Simulation summary

HSEsol predicts that Be1 Cd11 Mg4 Te16 [I-42m, #121] has a mean atomic volume of 33.0 Å³/atom.

r2SCAN meta-GGA gives Hf4CuGe4 [C2/m] a mean atomic volume of 17.4 Å³/atom.